Calculated properties

formula, symmetry, system, functional, remark, result
Si2CN4, "Aea2, orthorhombic", barium-on-silicon substitution, DD-RSH-CAM, -, acceptor ionization energy (0/-1) 2.13 eV; (0/-1) CTL below the CBM 5.33 eV; (-1/-2) CTL above the VBM 3.06 eV; (-1/-2) CTL below the CBM 4.40 eV
monoclinic HfO2, -, "tungsten-on-hafnium substitution adjacent to a vacant hafnium site, net spin 0 μB at charge -2 and 1 μB at charge -3", HSE06 hybrid DFT, -, (-2/-3) CTL above the VBM 3.96 eV; (-2/-3) CTL below the CBM 1.76 eV
HfSiO4, I41/amd, "Ni on Hf's site, net spin 3 μB at charge -1 and 2 μB at charge -2", r2SCAN meta-GGA, this method missed its lab check, (-1/-2) CTL above the VBM 1.31 eV; (-1/-2) CTL below the CBM 4.68 eV
beta-Si3N4, P63/m, "Tc on Si's site, net spin 2 μB at charge +1 and 1 μB at charge 0", r2SCAN meta-GGA, this method missed its lab check, (+1/0) CTL above the VBM 1.30 eV; donor ionization energy (+1/0) 3.69 eV